## Mg at the grain boundary of a Σ5 (001) twist bicrystal of fcc Cu, areal solute density 1.56 atoms/nm²
r2SCAN results
remark: this method missed its lab check
segregation energy at the most favorable segregation site, referenced to the lowest-energy bulk Cu site (negative means segregation is favorable): -0.47 eV